DFT results

Task: estimate the RPBE result for cubic W [#229] (in uniaxial strain normal to (110), lateral lattice held) (remark: not checked against measurements; in r2SCAN an instability sets in before the peak).
Answer: theoretical strength in uniaxial strain, taken at the first true-stress peak 50.0 GPa and engineering tensile strain at peak stress 27 %

Task: estimate the RPBE result for cubic TiN [#225] (in uniaxial strain normal to (100), lateral lattice held) (remark: not checked against measurements; in r2SCAN an instability sets in before the peak).
Answer: theoretical strength in uniaxial strain, taken at the first true-stress peak 31.6 GPa and engineering tensile strain at peak stress 15 %

Q: What does DFT (PBEsol) give for rhombohedral LiTaO3 [#161] (LiNbO3-type structure, in uniaxial strain normal to (11-20), lateral lattice held) (remark: not checked against measurements)?
A: The theoretical strength in uniaxial strain, taken at the first true-stress peak is 12.0 GPa and the engineering tensile strain at peak stress is 9.0 %.

Task: estimate the RPBE result for cubic Ge [#227] (in uniaxial strain normal to (100), lateral lattice held) (remark: not checked against measurements).
Answer: theoretical strength in uniaxial strain, taken at the first true-stress peak 13.8 GPa and engineering tensile strain at peak stress 33 %

Q: What does DFT (r2SCAN) give for hexagonal GaN [#186] (wurtzite structure, in uniaxial strain normal to (0001), lateral lattice held) (remark: not checked against measurements)?
A: The theoretical strength in uniaxial strain, taken at the first true-stress peak is 33.4 GPa, the engineering tensile strain at peak stress is 13 % and the ideal strength σ_max normalised to the longitudinal elastic modulus is 0.084.

Q: What does RPBE give for Si3N4 [P63/m] (β-Si3N4-type structure, in uniaxial strain normal to (10-10), lateral lattice held) (remark: not checked against measurements)?
A: The theoretical strength in uniaxial strain, taken at the first true-stress peak is 49.3 GPa and the engineering tensile strain at peak stress is 18.4 %.

Q: What does DFT (PBEsol) give for Cu [Fm-3m] (in uniaxial strain normal to (110), lateral lattice held) (remark: not checked against measurements; in r2SCAN an instability sets in before the peak)?
A: The theoretical strength in uniaxial strain, taken at the first true-stress peak is 23.6 GPa and the engineering tensile strain at peak stress is 42 %.

Q: What does RPBE give for cubic CoSi2 [#225] (fluorite-type structure, in uniaxial strain normal to (100), lateral lattice held) (remark: not checked against measurements; in r2SCAN an instability sets in before the peak)?
A: The theoretical strength in uniaxial strain, taken at the first true-stress peak is 31.6 GPa and the engineering tensile strain at peak stress is 48 %.

Q: What does DFT (r2SCAN) give for cubic GaAs [#216] (in uniaxial strain normal to (100), lateral lattice held) (remark: not checked against measurements)?
A: The theoretical strength in uniaxial strain, taken at the first true-stress peak is 20.3 GPa, the engineering tensile strain at peak stress is 36 % and the ideal strength σ_max normalised to the longitudinal elastic modulus is 0.174.